Simulation summary

With DFT-r2SCAN, we obtain for CsMgAgS2 [Cmme] a frequency of the lowest Γ-point optical mode (negative values denote imaginary frequencies) of 32.19 1/cm, an average high-frequency dielectric constant of 4.109 and a directionally averaged long-wavelength refractive index of 2.027.
With MACE-MPA-0 (machine-learned potential), we obtain for AgCu2Al [I4/mmm] a frequency of the lowest Γ-point optical mode (negative values denote imaginary frequencies) of 142.6 1/cm.
Calculations on Ni5Al [Cmmm] (-4.5% uniaxial strain along [001]) with EAM (force field) yield a frequency of the lowest Γ-point optical mode (negative values denote imaginary frequencies) of 178.3 1/cm.
With DFT-PBEsol, we obtain for Ba₂LuO₃F [P4/nmm] a frequency of the lowest Γ-point optical mode (negative values denote imaginary frequencies) of 37.48 1/cm, an average high-frequency dielectric constant of 3.841, a directionally averaged long-wavelength refractive index of 1.960 and a ne − no of -0.033.
With PET-MAD-S 1.6 (machine-learned potential), we obtain for MgCdHgZnS₄ [Pm] a frequency of the lowest Γ-point optical mode (negative values denote imaginary frequencies) of 31.88 1/cm.
With SevenNet-l3i5 (machine-learned potential), we obtain for Nb₃W₅ [C2] a frequency of the lowest Γ-point optical mode (negative values denote imaginary frequencies) of 96.64 1/cm.
Calculations on Mn₂GaSi [P4/mmm] with DFT-r2SCAN (remark: doubtful) yield a frequency of the lowest Γ-point optical mode (negative values denote imaginary frequencies) of 134.6 1/cm.
With SG4, we obtain for cubic perovskite CsYbCl3 [Pm-3m] (+2.4% uniaxial strain along [110]) a frequency of the lowest Γ-point optical mode (negative values denote imaginary frequencies) of 36.31 1/cm, an average high-frequency dielectric constant of 2.850 and a directionally averaged long-wavelength refractive index of 1.688.